Computed values

Q: What does r2SCAN give for a (010) slab of orthorhombic AuScSnSeS$_2$ (Cmcm, no. 63) (Sn-terminated, with Au beneath)?
A: The surface energy σ is 0.24 J/m2.

Q: What does r2SCAN give for the (0001) surface of Ba6SnNb4O18 (R-3m) (ending in Ba over 3 O)?
A: The surface energy σ is 0.65 J/m2.